Simulation summary

Task: estimate the DFT (PBEsol) result for HgS (Pmmn).
Answer: bulk elastic modulus 43 GPa
Experimentally, HgS (phase not stated) has a bulk modulus of 68.6 GPa.

Q: What does hybrid DFT (HSE06) give for BaRh2GaAs (I4mm)?
A: The bulk elastic modulus is 68 GPa.

Task: estimate the PET-MAD-S 1.6 (machine-learned potential) result for Zn2Cd2STe3 (Amm2).
Answer: bulk elastic modulus 46 GPa

Task: estimate the DFT (PBEsol) result for Li2RbSb (R-3m).
Answer: bulk elastic modulus 18 GPa

Q: What does DFT (r2SCAN) give for IrPt3 (Pmmm)?
A: The bulk elastic modulus is 297 GPa.

Task: estimate the PET-OMAD-S (machine-learned potential) result for MgCaBa (I4mm).
Answer: bulk elastic modulus 16 GPa

Q: What does DFT (r2SCAN) give for RaTe3 (P-421m)?
A: The bulk elastic modulus is 25 GPa.

Q: What does PET-MAD-S 1.6+D3(BJ) (machine-learned potential) give for MgHgSiGeP4 (I-4)?
A: The bulk elastic modulus is 75 GPa.